Simulation summary

DFT-r2SCAN gives Sc4MgFe2Ni (I4/mmm, tetragonal) a maximum local moment m_max of 2.58 μ_B, a saturation magnetization of 0.20 T, an abs((N_↑ − N_↓)/(N_↑ + N_↓)) at E_F of 12 % and an E(lowest non-FM order) − E(FM) of 25 meV per magnetic atom. DFT-r2SCAN gives TlRuO3 (Fd-3m, cubic) a maximum local moment m_max of 1.04 μ_B, a saturation magnetization of 0.00 T, an abs((N_↑ − N_↓)/(N_↑ + N_↓)) at E_F of 0.00 % and an E(lowest non-FM order) − E(FM) of -67 meV per magnetic atom. r2SCAN+rVV10 gives Sn2NbSiS6 (P21) a maximum local moment m_max of 0.34 μ_B, a saturation magnetization of 0.00 T, an abs((N_↑ − N_↓)/(N_↑ + N_↓)) at E_F of 0.00 % and an E(lowest non-FM order) − E(FM) of -19 meV per magnetic atom. DFT-r2SCAN gives LaMnCoSi2 (P4/nmm, tetragonal) a maximum local moment m_max of 3.60 μ_B, a saturation magnetization of 0.00 T, an abs((N_↑ − N_↓)/(N_↑ + N_↓)) at E_F of 0.00 % and an E(lowest non-FM order) − E(FM) of -122 meV per magnetic atom.